{"compound": "wurtzite InAs", "space_group": "P63mc", "observed": "InAs (F-43m): Poisson's ratio 0.3, microindentation hardness 380 kgf/mm², longitudinal speed of sound 4.28 km/s, transverse speed of sound 2.35 km/s; InAs (sphalerite, F-43m): Debye temperature 249 K (0 K)", "method": "GFN1-xTB (tight binding)", "elastic stiffness constant C44 [GPa]": 11.54, "Poisson's ratio νH in the Hill approximation": 0.371, "Vickers hardness predicted by an empirical model [GPa]": 2.248, "longitudinal wave velocity of the polycrystalline aggregate [km/s]": 3.603, "polycrystalline shear wave velocity [km/s]": 1.630, "ΘD (elastic) [K]": 180.0}
{"compound": "B2 ZrRu", "space_group": "Pm-3m", "method": "PBE", "elastic stiffness constant C44 [GPa]": 63.75, "intraband plasma frequency ωp (isotropic average) [eV]": 4.690, "bulk resistivity × MFP, directional mean [10⁻¹⁶ Ω m²]": 17.04, "Poisson's ratio νH in the Hill approximation": 0.309, "longitudinal wave velocity of the polycrystalline aggregate [km/s]": 5.635, "polycrystalline shear wave velocity [km/s]": 2.961}